DFT results

With r2SCAN, we obtain for LiBeAs (P63mc) a calculated direct band gap of 2.167 eV.
With MACE-MPA-0 (machine-learned potential), we obtain for TiHfCr4 (F-43m) a mean atomic volume of 14.3 A^3/atom.
Calculations on Ti2CoSi (#216) with WC yield a mean density of states in a window of roughly ±0.2 eV centred on E_F of 0.360 states/eV per atom, a mean magnitude of the group velocity on the Fermi surface of 1.319 10⁵ m/s, a spin polarisation near the Fermi level of 25.56 % and a maximum atom-resolved spin moment of 1.306 μ_B.
Calculations on TaPtPd4 (P2/m) with r2SCAN yield a lattice parameter a of 3.932 Å, a lattice constant b of 3.974 Å, a lattice parameter c of 6.179 Å, a crystal density of 14.54 g/cm³, an average distance from each atom to its closest neighbor of 2.732 Å and a mean Ta–neighbor distance (12 nearest neighbors) of 2.761 Å.
With r2SCAN, we obtain for Cs2MgH4 (#139) (uniaxial [100] strain of -0.8%) a strain energy of 0.126 meV atom⁻¹ and an axial stress under uniaxial loading (tensile positive) of -0.258 GPa.
Calculations on RbNa2SbO4 (#121) ((001) biaxial strain, ε = +2%) with HSE06 yield a calculated band gap E_g of 4.39 eV.
With PBEsol, we obtain for ScInGa2N4 (#12) a mean atomic volume of 10.6 A^3/atom.
Calculations on K2Ca2BiAs (#99) ((001) biaxial strain, ε = -0.75%) with r2SCAN (remark: without LO-TO splitting) yield a highest-frequency Γ mode without LO–TO splitting of 213 cm-1.
Calculations on Ca2Cu4SeO3 (Cm) with PBEsol yield a formation energy per atom of -1.14 eV per atom.
Calculations on CsRbSbF5 (#38) ((100) biaxial strain, ε = +0.8%) with r2SCAN yield a mean atomic volume of 20.4 A^3/atom.
Calculations on Ti6Ga2BC (#225) with WC yield a mean atomic volume of 14.5 A^3/atom.
With PBEsol, we obtain for Ga3ScO6 (R-3) (remark: without LO-TO splitting) a highest-frequency Γ mode without LO–TO splitting of 720 cm-1.
Calculations on Be2Cd2ZnHgS6 (Cm) (+2.25% shear strain between [100] and [010]) with DD-r2SCANH yield a calculated direct band gap of 2.803 eV.
Calculations on Ta2AlSn3 (Fmm2) with vdW-DF-cx yield a mean density of states in a window of roughly ±0.4 eV centred on E_F of 0.532 states/eV per atom.
With HSE06, we obtain for InGa5P6 (#146) a lowest ω_opt(Γ) (< 0 if imaginary) of 74.70 cm-1.
With EAM (force field), we obtain for Ta4Mo (R-3m) a bulk modulus K of 203 GPa.
With LDA, we obtain for InGa3P4 (#156) ((10-10) biaxial strain, ε = -3.6%) a strain energy of 31.85 meV atom⁻¹ and a direction-averaged in-plane stress σ_ip (positive for tension) of -6.826 GPa.
Calculations on ZnBiTe (#31) with PBEsol yield a mean atomic volume of 26.9 A^3/atom.
Calculations on Al2ZrO5 (Cmcm) with r2SCAN yield a crystal density of 4.193 g/cm³, an average distance from each atom to its closest neighbor of 1.883 Å, a lattice parameter a of 3.633 Å, a lattice constant b of 9.535 Å, a lattice parameter c of 10.30 Å and a mean Zr–neighbor distance (6 nearest neighbors) of 2.098 Å.
Calculations on Cu2Al2SeS3 (C2) (+1% uniaxial strain along [010]) with PET-OMAD-S (machine-learned potential) yield a strain energy of 0.307 meV atom⁻¹ and an axial stress under uniaxial loading (tensile positive) of 0.536 GPa.
With WC, we obtain for IrB (#62) a mean density of states in a window of roughly ±0.2 eV centred on E_F of 0.118 states/eV per atom.
With optPBE-vdW, we obtain for PdCu2 (#139) a mean atomic volume of 13.3 A^3/atom.
With r2SCAN+D3(BJ)-ATM, we obtain for CAsO3 (#166) a lowest ω_opt(Γ) (< 0 if imaginary) of -290.4 cm-1, an ε_∞ (isotropic average) of 6.670 and a zero-frequency electronic refractive index (directional average) of 2.583.
With PET-MAD-S 1.6 (machine-learned potential), we obtain for Y6MoO12 (#148) a lowest ω_opt(Γ) (< 0 if imaginary) of 111.0 cm-1.